First-principles data

amorphous SiO2 with a surface OH concentration of 4.1 × 10¹⁴ cm⁻², etch step (*O)SiF3 + HF(g) + NH3(g) → *OH + NH3(g) + SiF4(g) (HF breaking the last Si-O back bond, with NH3 as the proton's relay; once the site has reacted with 2 HF), four-coordinate silicon site, initial bond distances 1.56, 1.57 and 1.57 Å to fluorine and 1.60 Å to oxygen, 1.45 nm² cell; r2SCAN+rVV10 (remark: not checked against measurements; one patch of a glass that a learned potential made; one site of one small amorphous model; the surface is metastable, as it has a lower form); ΔE_co-ads of the two molecules prior to reaction (negative means binding): -1.40 eV; energy of reaction between the separated reactants and the separated products: -0.21 eV; energy of the adsorbed product state with respect to the separated reactants: -1.19 eV; E_des of both gaseous products: 0.98 eV